DFT results

Task: estimate the ωB97M(2)//PBE0-D3(BJ) result for the gas-phase reaction RhCl(cod) + SiH4 → RhH(cod) + SiH3Cl (cod: 1,5-cyclooctadiene) (remark: not checked against measurements).
Answer: ΔrH(298 K) 59.6 kJ/mol

Q: What does PW6B95-D3(BJ)//ωB97X-D3(BJ) give for the silyl-transfer reaction TaBr$_{5}$ + SiH$_{4}$ → Ta(SiH$_{3}$)Br$_{4}$ + HBr in the gas phase (remark: not checked against measurements)?
A: The reaction enthalpy ΔH$_{r}$ (298 K) is 114.0 kJ/mol.

Q: What does optB88-vdW//PBE0-D3(BJ) give for the gas-phase reaction Al(N(CH3)2)2(Me-amd) → Al(N(CH3)2)(Me-amd) + N(CH3)2 (Me-amd: N,N'-dimethylacetamidinate) (remark: not checked against measurements)?
A: The heat of reaction, ΔH, at 298 K is 369.6 kJ/mol.

Task: estimate the PW6B95-D3(BJ)//ωB97X-D3(BJ) result for the abstraction reaction SiH$_{4}$ + OH → SiH$_{3}$ + H$_{2}$O in the gas phase.
Answer: reaction enthalpy ΔH$_{r}$ (298 K) -105.6 kJ/mol